At the DFT-HSE06 level, the Cu_Pd defect in PdRb2Cl4F2 (C2/m, #12) (1/4 substitution) shows a theoretical largest energy gap near the Fermi level of 0.960 eV, a theoretical energy gap between occupied and unoccupied states of 0.620 eV, a net spin magnetisation per cell of 1 Bohr magnetons and a largest local spin magnetic moment μ_spin of 0.666 Bohr magnetons.
According to DFT-HSE06, Ba3SiO5 (I4/mcm) has a theoretical largest energy gap near the Fermi level of 5.013 eV and a theoretical energy gap between occupied and unoccupied states of 5.013 eV.
According to DFT-HSE06, the V_Cd (q = 0) defect (next to 3 S and 1 Te) in Cd3Mg3STe5 (P3m1, #156) (supercell size: 48 atoms) (remark: doubtful: the moment doesn't fit the electron count, so bands are partly filled on this k-mesh) has a theoretical largest energy gap near the Fermi level of 1.693 eV, a theoretical energy gap between occupied and unoccupied states of 0.000 eV, a net spin magnetisation per cell of 1 Bohr magnetons and a largest local spin magnetic moment μ_spin of 0.543 Bohr magnetons.
At the DFT (LDA) level, the Ni_B defect in cubic BAs (F-43m, #216) (1/27 substitution) (remark: doubtful) shows a theoretical largest energy gap near the Fermi level of 0.333 eV. In the lab, undoped BAs (zincblende, F-43m) shows a band gap of 1.82 eV.